r²SCAN predicts that Au (gold) [Fm$\bar{3}$m, cubic] (under uniaxial tension along [111], all other stress components relaxed) has a length of the most stretched Au–Au bond at 0% tensile strain of 2.917 Å, a length of the most stretched Au–Au bond at 1% tensile strain of 2.932 Å, a length of the most stretched Au–Au bond at 2.5% tensile strain of 2.956 Å and a length of the most stretched Au–Au bond at 5% tensile strain of 2.998 Å.